First-principles data

At the rev-vdW-DF2 level, the band of the umbrella of CH3 bonded to C (mixed with the wag of CH2 bonded to C and N; 3 modes per cell) at the reacting site after the step N-H* + Hf(NEtMe)4 → N-Hf(NEtMe)3* + HNEtMe on silicon (100)-(2×1) surface with one NH2 group and one hydrogen atom per dimer and the groups lined up on one side of the row (1.2 nm² cell) (remark: not checked against measurements; the product may have lower forms) shows an IR intensity per cell with the field normal to the surface of 8.9 km/mol.
According to rev-vdW-DF2, the band of the antisymmetric Ga-C stretch of CH3 bonded to Ga (one mode per cell) at the reacting site before the step O-GaMe2* + H2O → O-GaMe(OH)* + CH4 (earlier: GaMe3 binds at O-H and loses Me as CH4) on amorphous InGaZnO4 slab bearing 6.9 OH per square nanometer of surface (1.2 nm² cell) (remark: not checked against measurements; one small patch, and a learned potential made the glass) has an IR intensity per cell with the field normal to the surface of 1.3 km/mol.